First-principles data

formula & space group & functional & result \\
\hline
Cu$_{2}$Ti$_{3}$Nb(PO$_{4}$)$_{6}$ & R3, no. 146 & r2SCAN+U & hole mass (along c) 33 m_e \\
orthorhombic rubidium perchlorate & - & DFT (r2SCAN) & hole mass (along b) 15 m_e; hole mass (along c) 20 m_e; hole mass (along a) 41 m_e \\
BaSr(SeO$_{4}$)$_{2}$ & R-3, no. 148 & DFT (r2SCAN) & hole mass (in the ab plane) 5.5 m_e; hole mass (along c) 4.5 m_e \\
Mn$_{3}$O$_{2}$F$_{4}$ & C2, no. 5 & r2SCAN+U & hole mass (at 11° from [10−1]) 0.83 m_e; hole mass (along b) 3.1 m_e; hole mass (at 23° from the normal to the bc plane) 11 m_e \\